Simulation summary

[HSE06 on r2SCAN geometries] amorphous In-Ga-Zn oxide (In:Ga:Zn = 4:1:1), In atom (bonded to 6 O; 3.92 Å from the defect) at an O vacancy holding one H (charge +1; as H on metal; the missing O was bonded to 3 In and 1 Zn; nearest metals Zn at 1.9 Å, In at 2.1 Å, In at 2.2 Å, In at 2.4 Å and In at 3.6 Å) (remark: such values missed their lab check, which had only other elements; a learned potential made the glass): C_Q (e²qQ/h) of ¹¹⁵In = 154 MHz
[CCSD(T)//ωB97X-D3(BJ)] the gas-phase dissociation BCl(OtBu) → B(OtBu) + Cl (remark: not checked against measurements): bond strength (BDE, 0 K) = 3.00 eV